Computed values

Calculations on LaGe₂TaO₈ (I4̄m2, #119) with DFT-PBEsol (remark: without LO-TO splitting) yield a maximum zone-center phonon frequency (no LO-TO splitting) of 863 1/cm. Calculations on Sc₂CS (R3m, #160) (-1% isotropic strain within the (0001) plane) with SevenNet-0 (machine-learned potential) yield a softest optical mode frequency at q = 0 (negative if unstable) of 184.1 1/cm. Calculations on Cs2Pb2I4ClBr (Amm2) with B3LYP yield a computed E_g of 2.66 eV. With PET-MAD-S 1.6 (machine-learned potential), we obtain for HfTaGaC (P3̄m1, #164) (-0.5% isotropic strain within the (112̄0) plane) a softest optical mode frequency at q = 0 (negative if unstable) of 60.01 1/cm.